Computed values

Task: estimate the HSE result for a neutral lanthanum vacancy (V_La) in TaLaN2O (Pbcm) (relative to the pure elements, supercell of 40 atoms) (remark: doubtful: it includes the strain energy of another functional's geometry).
Answer: formation enthalpy 10.41 eV

Q: What does AM05 give for a neutral strontium vacancy (V_Sr) in SrGeSe3 (C2/m) (relative to the pure elements, supercell of 30 atoms) (remark: doubtful: it includes the strain energy of another functional's geometry)?
A: The formation enthalpy is 5.26 eV.

Q: What does r²SCAN+rVV10 give for a neutral oxygen vacancy (V_O) (next to 1 Al and 1 Ti) in AlTi2Sr3O9 (P-3m1) (relative to the pure elements, supercell of 45 atoms)?
A: The formation enthalpy is 0.11 eV.

Task: estimate the PET-OMAD-S (machine-learned potential) result for a neutral C vacancy in Sc3SiC (Pm-3m) (35-atom cell, from the pure elements).
Answer: formation enthalpy 2.29 eV

Q: What does vdW-DF-C09 give for a neutral gallium vacancy (V_Ga) in GaIr2Mg2 (P4/mbm) (relative to the pure elements, supercell of 40 atoms) (remark: doubtful: it includes the strain energy of another functional's geometry)?
A: The formation enthalpy is 3.90 eV.

Task: estimate the r²SCAN result for a neutral Si vacancy (next to 6 Ni, 1 Ru and 6 Si) in RuNi3Si4 (R3) (32-atom cell, from the pure elements).
Answer: formation enthalpy 0.18 eV

Q: What does r²SCAN give for a neutral hafnium antisite on the zirconium site (Hf_Zr) in ordered Hf0.5Ti0.25Zr0.25O2 (I-4) (relative to the pure elements, supercell of 48 atoms) (remark: doubtful)?
A: The formation enthalpy is -0.11 eV.

Q: What does r²SCAN give for a neutral strontium antisite on the iridium site (Sr_Ir) in double perovskite IrCeSr2O6 (relative to the pure elements, supercell of 40 atoms) (remark: doubtful: it includes the strain energy of another functional's geometry)?
A: The formation enthalpy is -2.32 eV.

Task: estimate the MACE-MPA-0 (machine-learned potential) result for a neutral platinum antisite on the iron site (Pt_Fe) in PtFeMnTi (F-43m) (relative to the pure elements, supercell of 32 atoms).
Answer: formation enthalpy -0.93 eV

Q: What does rev-vdW-DF2 give for a neutral aluminum antisite on the gallium site (Al_Ga) (next to 4 As) in ordered Ga0.4Al0.6As0.6Sb0.4 (Imm2) (relative to the pure elements, supercell of 30 atoms) (remark: doubtful: it includes the strain energy of another functional's geometry)?
A: The formation enthalpy is -0.44 eV.

Task: estimate the LDA result for a neutral tellurium vacancy (V_Te) (site 2 of 2) in ordered GaTe0.5Se0.5 (P-1) (relative to the pure elements, supercell of 32 atoms) (remark: doubtful: it includes the strain energy of another functional's geometry).
Answer: formation enthalpy 2.81 eV

Q: What does GGA-PBEsol give for a neutral Ga-on-Sr antisite in SrRhAuGa2 (P4/nmm) (30-atom cell, from the pure elements)?
A: The formation enthalpy is 2.55 eV.

Task: estimate the MS-PBEl result for a neutral beryllium antisite on the niobium site (Be_Nb) in NbBe12 (I4/mmm) (52-atom cell, Nb-rich growth conditions) (remark: doubtful: it includes the strain energy of another functional's geometry).
Answer: formation enthalpy 3.30 eV

Task: estimate the r²SCAN result for a neutral Zn-on-Mg antisite (site 3 of 3) in Mg5ZnO6 (P4/mmm) (48-atom cell, from the pure elements).
Answer: formation enthalpy 2.89 eV

Q: What does HSE give for a neutral sulfur vacancy (V_S) (3-fold site) in PdTi4S8 (I-4m2) (relative to the pure elements, supercell of 26 atoms) (remark: doubtful: it includes the strain energy of another functional's geometry)?
A: The formation enthalpy is 2.09 eV.

Q: What does r²SCAN give for a neutral arsenic vacancy (V_As) in Sc2K2As2O (I4/mmm) (relative to the pure elements, supercell of 35 atoms)?
A: The formation enthalpy is 3.19 eV.